Calculated properties

r2SCAN+U predicts that CoSb<sub>2</sub>O<sub>6</sub> (space group No. 162) has a bulk modulus B<sub>0</sub> of 144 GPa. DFT-r2SCAN gives CaCu2Ga5 (space group Immm) a real part of the dielectric constant at a wavelength of 633 nm of -11 and a dielectric loss factor ε″ at 633 nm wavelength of 40. DFT-r2SCAN gives Ni3Te2 (space group Ibam) a N(E<sub>F</sub>) including spin-orbit coupling of 0.68 per eV per atom. DFT-r2SCAN predicts that LiIrTl2H6 (space group P-3m1) has an energy separation between the two highest valence bands of 0.12 eV. DFT-HSE06 gives Ba<sub>3</sub>SrRhO<sub>6</sub> (space group No. 167) a calculated E<sub>g</sub> (direct) of 1.43 eV. r2SCAN shifted to the HSE06 gap predicts that K<sub>3</sub>Mg<sub>2</sub>PaO<sub>6</sub> (space group No. 12) has a refractive index at 589 nm normal to the ab plane of 1.76, an index of refraction for b-polarized light (589 nm) of 1.80 and a refractive index n<sub>a</sub> at 589 nm of 1.80. DFT-r2SCAN predicts that V<sub>3</sub>Co<sub>4</sub>Zn (space group No. 123) has a cobalt site moment of 1.31 μB and a zinc site moment of -0.04 μB. DFT-r2SCAN predicts that Ni<sub>5</sub>Rh<sub>4</sub>Ir (space group No. 12) has a ρλ along the worst axis of 10.7 ×10⁻¹⁶ Ω m² and a transport spin polarisation of -13 %.